[MACE-MPA-0 (machine-learned potential)] Cs2WO4 [I-42m, no. 121]: bulk modulus K = 11 GPa
[TASK] Au3Zn2Al [Cmmm], at 5 GPa: density of states N(E) averaged over approximately E_F ± 0.2 eV = 0.205 states/eV per atom
[rVV10] As2S3 [Pmn21], on the lattice of P2S3 (remark: without LO-TO splitting): highest Γ-point phonon frequency = 343 cm^-1
[DFT (PBEsol)] NbTa5C6 [P-3m1, no. 164]: C33 = 580.8 GPa, C44 = 279.2 GPa, Poisson's ratio (Voigt–Reuss–Hill average) = 0.224, longitudinal wave speed c_L in a polycrystal = 6.924 km/s, polycrystalline shear wave velocity = 4.131 km/s, Debye temperature from elastic wave velocities = 612.9 K